First-principles data

Crystal, Space group, System, Method, Remark, Result
the second intermediate in the aqueous cleavage of the Si-Si bond of Si(OH)3-Si(SiH3)(GeH3)2 (a cluster model of SiGe) by HF, -, "3 further explicit waters, etchant at 1 mol/L, associative path; at this point: with the bond broken and a new group on the center", ωB97M-V/SMD//B3LYP-D4, -, intrinsic atomic orbital charge on the central Si 2.00 e; intrinsic atomic orbital charge on the leaving Si -0.45 e; Si-F Wiberg bond order (new bond) 0.63
cubic diamond (C), -, "substitutional Se impurity (Se_C), total magnetization (μB): 1 for q = +1, 0 for q = 0", HISS, -, mass-weighted displacement ΔQ between the charge states (+1/0) 1.20 amu^½ Å; largest displacement of an atom between the charge states (+1/0) 0.12 Å
N on O's site with added H near the interface of amorphous Al2O3 on bixbyite In2O3(001), -, 2.5 Å into the bixbyite In2O3 from interface 1, HISS, one site in one model; includes a wider rearrangement of the stack; an unsure charge correction; the passivant doesn't stay bonded at the defect; its depth differs with its charge; not checked against measurements, passivation reaction energy (negative if exothermic) exchanging atoms with H2 molecules (Fermi level at mid-gap of bixbyite In2O3) -1.88 eV
Ge dangling bond backed by two Si and one Ge near the interface of SiO2 on relaxed Si0.75Ge0.25(001), -, "0.9 Å into the Si0.75Ge0.25 from interface 1, total charge +1, reaction: Ge-H → bare Ge + H in a nearby bond", HISS, one path at one site in one model; the products have a lower arrangement; the same calculation in HSE06 missed its lab check, energy of the final state relative to the neutral passivated site alone and a hole at the valence edge of Si0.75Ge0.25 2.05 eV
AlAs (F-43m) with Te on 6.25% of the As sites (1.4×10²¹ cm⁻³), -, "periodic array of neutral dopants, at the undoped r2SCAN lattice, no spin-orbit coupling", HSE06 on r2SCAN geometries, not checked against measurements, number of free electrons per dopant 1; theoretical band gap of the undoped host 2.085 eV
α-cristobalite SiO2(101) surface with a single-silanol density of 4.9 nm⁻², -, "reaction O-V(NMe2)3* + H2O → O-V(NMe2)2(OH)* + HNMe2 (co-reactant's ligand exchange; following O-H* + V(NMe2)4 → O-V(NMe2)3* + HNMe2; the grafted V is bonded to one O of the surface), slab model with a 1.63 nm² lateral cell", r2SCAN+rVV10, the reference surface isn't in its lowest form; the reference surface relaxed to a lower form, zero-point correction to the activation barrier (from the adsorbed state) -0.04 eV; zero-point correction to the transition-state energy (relative to the separated reactants) 0.09 eV; zero-point correction to the adsorption energy before reaction 0.13 eV; zero-point correction to the reaction energy (from the separated reactants to the separated products) 0.10 eV
S-on-O substitution near the interface between an amorphous HfO2 overlayer and a MoS2 monolayer, -, "1.4 Å from interface 2 in a-HfO2, coordinated by 3 Hf", TASK, one site in one model; a metastable level in HSE06; the glass itself may hold the carrier; a nearby site is lower; a lower state of another sort isn't counted; includes a wider rearrangement of the stack; the same calculation in HSE06 missed its lab check, transition level above valence band of monolayer MoS2 (+3/+2) 0.19 eV
NH2/Si-terminated NbSi2(10-12) with an N precoverage of 5.9 nm⁻², -, slab area 1.53 × 10⁻¹⁴ cm² per cell, r2SCAN+rVV10//rev-vdW-DF2, the same calculation in rev-vdW-DF2 missed its lab check on clean surfaces; the surface itself rearranges; the layer has a lower arrangement that the search missed, formation energy (against NH3(g) and H2(g)) -1.33 eV; change in adsorption energy from the clean surface (positive if weaker) 0.06 eV
bare Cu2O (111) substrate, -, "surface O atom (bonded to 3 Cu, and to Zn of the adsorbate; 0.3 Å below the adsorbate-free surface's top heavy atom) beside reacted ZnEt2 (split into C2H5Zn (on Cu and O) and C2H5O (with O from the slab, with no bond to the surface)), surface coverage 0.81 nm⁻²", r2SCAN ΔSCF on r2SCAN+rVV10 geometries, "its lab check passed, but had no case like this; another termination may be more stable; the surface is metastable, as it has a lower form; includes a rearrangement of the slab; other products may be lower", "core-level O 1s binding energy (from the vacuum level of the adsorbate-free surface, calibrated to one measured line) 535.52 eV; core-level O 1s binding-energy shift (relative to the substrate's own line) -0.21 eV; initial-state part of the O 1s shift (relative to the substrate's own line) -0.28 eV; final-state (screening) part of the O 1s shift (relative to the substrate's own line) 0.07 eV"
wurtzite GaN, P63mc, "As on N's site next to F on N's site, charge +1, spin 1/2, about C1 symmetry, nucleus: Ga with 3 N at 1.93 to 1.94 Å and 1 As at 2.31 Å, 3.69 Å from the atom with the most spin", PBEsol on HSE06 geometries, this charge is never the stable one; the isotropic part lacks core polarization, isotropic ⁶⁹Ga hyperfine coupling a 50.0 MHz; axial ⁶⁹Ga hyperfine coupling b (A∥ = a + 2b) 3.32 MHz
Ta5N6, P63/mcm, "O trapped at a vacancy of N, 5 Ta and 1 N around O, counting N vacancy formation relative to pure N, O supplied by H2O with loss of H2", r2SCAN+rVV10 on rescaled r2SCAN geometries, "not checked against measurements; the real crystal is probably full of vacancies, unlike this ideal one", solution energy (without zero-point energy) 1.26 eV; solution energy (with zero-point energy from r2SCAN) 1.03 eV
amorphous In-Ga-Zn oxide (In:Ga:Zn = 10:1:1), -, "H atom (neighbours In at 1.76 Å (which has 4 O), In at 2.25 Å (3 O); nearest O at 2.38 and 2.63 Å) at an O vacancy with one H 2.3 Å away (charge -1; as H on metal; the missing O was bonded to 3 In; the metals nearest to the vacant site are In at 1.5 Å, In at 1.9 Å, In at 2.3 Å, In at 3.1 Å and In at 3.5 Å)", HSE06 on r2SCAN geometries, "such values missed their lab check, which had only other elements; a learned potential made the glass; it may ionize in a larger cell; metals trap two of the electrons, and in HSE06 such forms are almost never as stable as charge +1", quadrupole coupling C_Q of ²H 0.049 MHz; field-gradient asymmetry η 0.21
surface reaction CHNH2* → CNH2* + H* over θ-CuAl2(101) (Al/Cu termination), -, -, harmonic transition-state theory on optB88-vdW//rev-vdW-DF2, the same calculation in rev-vdW-DF2 missed its lab check on barriers, "log10 of the forward rate constant in s⁻¹ (200 °C) 2.8; log10 of the forward rate constant in s⁻¹ (300 °C) 4.8; log10 of the forward rate constant in s⁻¹ (400 °C) 6.2; log10 of the backward rate constant in s⁻¹ (300 °C, per site at unit coverages) 7.4"
Nb_2 cluster supported on a WSe2 monolayer, -, "most stable cluster geometry obtained, surface reaction not included", PBEsol, the same calculation in r2SCAN+rVV10 missed its lab check; the intact adatom is only metastable, binding energy per atom against isolated adatoms (positive if bound) 1.33 eV; energy to detach one atom as an isolated adatom 2.66 eV
reactant complex of the gas-phase ligand exchange Rh(Me-amd)(CO)2 + AlCl3 → RhCl(CO)2 + Al(Me-amd)Cl2, -, "singlet; Me-amd: N,N'-dimethylacetamidinate", r2SCAN-D4//ωB97X-D3(BJ), not checked against measurements, enthalpy at 298 K relative to the separated reactants -161.2 kJ/mol
wurtzite AlN with Mg on 8.33% of the cation sites and Si on 8.33% of the cation sites, -, "(0001) film at +2% biaxial strain, one quasi-random Al40Mg4Si4N48 cell, uniform polarization reversal through the layered hexagonal structure", HSE06 on r2SCAN+rVV10 geometries, -, theoretical band gap (at the transition state) 4.49 eV
"interfacial Zn in the Ir(111)/Ta-TaN(0001) coincidence interface (Ta-terminated TaN, WC structure type)", -, "substituting on the most open Ir site, one solute atom per 1.02 nm², matched at 16:13 surface cells, rotated by 13.9°, TaN strained by 2.7% and 2.7%", r2SCAN, "not checked against measurements; an idealized interface, with no sites tried inside the TaN", segregation energy from a substitutional site in bulk Ir (negative if bound) 0.26 eV
beta-Ga2O3, C2/m, "In on Ga's site next to Sn on Ga's site, charge +1, on the Ga site with 6 O at 1.94 to 2.07 Å", r2SCAN, such values missed their lab check, "initial-state O 1s binding-energy shift from the perfect crystal (mean over 2 atoms 3.3 Å from the defect's centre, the higher in value of 2 sorts there) 0.73 eV; initial-state O 1s binding-energy shift from the perfect crystal (one atom 3.4 Å from the defect's centre) 0.25 eV"
the bcc Mo(110) / Mo-terminated A15 Mo3Si(001) junction, -, "listed from the bottom up, matched at 20:6 surface cells, strained by up to 2%, each crystal's close-packed rows turned from the last one's by 10°", r2SCAN, an idealized interface; a layer is distorted or partly rebuilt, net Bader charge per area of the lower Mo 0.2 e/nm²; net Bader charge per area of the upper Mo3Si -0.2 e/nm²
amorphous indium gallium zinc oxide with an atomic ratio of In:Ga:Zn = 3:2:1, -, "O atom (bonded to 1 In and 2 Ga; 3.37 Å from the defect) at interstitial H (charge +1; as a hydroxyl; nearest metals Ga at 2.4 Å, In at 2.6 Å, Ga at 2.7 Å, Ga at 2.7 Å and In at 3.2 Å)", r2SCAN, such values missed their lab check; a learned potential made the glass, quadrupole coupling C_Q of ¹⁷O 5.39 MHz; field-gradient asymmetry η 0.24
gas-phase dissociation MoCl5(OSiMe3)⁺ → MoCl5⁺ + OSiMe3, -, -, ωB97M-V//ωB97X-D3(BJ), not checked against measurements; the ion is at best metastable, dissociation energy at 0 K 2.56 eV
slab of Si0.5Ge0.5(100)-(2×1) with one Cl at each end of every surface dimer, -, "one impact of a neutral 50 eV Ar atom, normal incidence (polar angle 0°), impact parameter 0.1 Å to the highest atom (Cl), 0.10 Å to Cl 2.0 Å above the top and 0.75 Å to Ge at the top, slab temperature 0 K, depths below the host's topmost atom, negative above", r2SCAN molecular dynamics, "one trajectory, not a mean", kinetic energy of the projectile (at 46.7 fs) 1.43 eV; kinetic energy of the projectile (at 71 fs) 1.42 eV; kinetic energy of the projectile (at 94.2 fs) 1.42 eV; kinetic energy of the projectile (at 117.7 fs) 1.42 eV; kinetic energy of the projectile (at 141 fs) 1.43 eV
"single Sc atom on unsupported 1H-phase WS2 monolayer with a W vacancy and three of the S atoms bonded to it also missing, cut from the upper face", -, -, r2SCAN+rVV10, this method missed its lab check, "binding energy (at its deepest site, against the free atom, positive if bound) 6.49 eV; energy relative to the free atom (at the transition state for passing through) -6.14 eV; energy relative to bulk Sc (at its deepest site) -2.29 eV; energy relative to bulk Sc (at the transition state for passing through) -1.95 eV; energy relative to an adatom on the pristine sheet (at its deepest site) -4.62 eV; energy relative to an adatom on the pristine sheet (at the transition state for passing through) -4.28 eV"
uncoated ZrN(100) substrate, -, "ordered monolayer of the carboxylic acid C5H10O2 (R-COOH → RCOO* + ½ H2, R = butyl), 3.82 molecules per square nanometre, with 2 in the computational cell", rev-vdW-DF2, this kind of calculation missed its lab check, "monolayer thickness (from the uncoated surface's top atom to the molecules', not counting H) 6.0 Å"
outward diffusion of P at the Pd(111) surface, -, "1.7 P atoms/nm², from its most stable site 2.15 to 4.3 Å deep to that up to 2.15 Å deep", BEEF-vdW + harmonic transition-state theory on rescaled rev-vdW-DF2 geometries and vibrations, not checked against measurements, log10 of the rate constant in s⁻¹ (200 °C) -9.3; log10 of the rate constant in s⁻¹ (300 °C) -5.4; log10 of the rate constant in s⁻¹ (400 °C) -2.7
C2 on Si-precovered (12.3 Si/nm²) Ru/Si-terminated CsCl-type RuSi(110), -, slab area 0.97 × 10⁻¹⁴ cm² per cell, optB88-vdW//rev-vdW-DF2, the same calculation in rev-vdW-DF2 missed its lab check on clean surfaces; the surface itself rearranges, formation energy (against CH4(g) and H2(g)) 3.88 eV; change in adsorption energy from the clean surface (positive if weaker) -0.35 eV
monoclinic ZrO2, -, "As-for-O substitution (As_O), on O bonded to 4 Zr at 2.21 Å on average, magnetization 0 μB per cell at charge +3 and 1 μB per cell at charge +2, not the lowest-energy form at charge +2", r2SCAN, it has rearranged away from the named sites; one charge is never the lowest (negative U); the host also self-traps holes; such values missed their lab check, emission width at 0 K (hole capture at charge +2) 0.51 eV
HfSiO4, I41/amd, "Si–Y defect pair (Si_Hf–Y_Hf), charge 0, spin 1/2, about Cs symmetry, nucleus: O with 1 Si at 1.61 Å and 2 Hf at 2.12 to 2.27 Å, 2.7 Å from the atom with the most spin, mean of 2 alike", HSE06, "a lower, rearranged state exists; the sign means little, as η is near 1", quadrupole coupling eQVzz/h of ¹⁷O 2.73 MHz; field-gradient asymmetry η 0.97
amorphous In-Ga oxide (In:Ga = 3:1), -, "O atom (bonded to 4 In; 3.57 Å from the defect) at an O vacancy holding one H (charge +1; as H on metal; the missing O was bonded to 3 In and 1 Ga; nearest metals In at 2.0 Å, In at 2.4 Å, Ga at 2.5 Å, In at 2.6 Å and In at 2.8 Å)", LAK on r2SCAN geometries, such values missed their lab check; a learned potential made the glass; includes a lasting rearrangement of the glass, quadrupole coupling C_Q of ¹⁷O -0.98 MHz
a 4-atom Pd cluster on Ti(0001), -, "lowest form found, unreacted with the surface", r2SCAN+rVV10, "this method missed its lab check; a larger cell may hold a lower, longer shape; the slab's magnetism may be an artefact; this method wrongly makes the bulk metal magnetic", energy per atom relative to the bulk metal -0.78 eV
Au, Fm-3m, "In on Au's site at the 1/2⟨110⟩ 60° dislocation, dislocation with b = 1/2⟨110⟩ lying along ⟨110⟩ in the (111) slip plane, defect–image distance 8.7 Å along the line", PBEsol, the same calculation in r2SCAN missed its lab check in other metals, binding energy to the dislocation (positive if they attract) 0.18 eV
a-Ga-Zn-O (cation ratio Ga:Zn = 2:1), -, "O atom (bonded to 3 Ga; 3.28 Å from the defect) at interstitial H (charge -1; as a hydroxyl; nearest metals Zn at 2.4 Å, Ga at 2.4 Å, Ga at 2.4 Å, Zn at 2.5 Å and Ga at 2.6 Å)", LAK on r2SCAN geometries, such values missed their lab check; a learned potential made the glass; metals trap two of the electrons; includes a lasting rearrangement of the glass, quadrupole coupling C_Q of ¹⁷O 5.17 MHz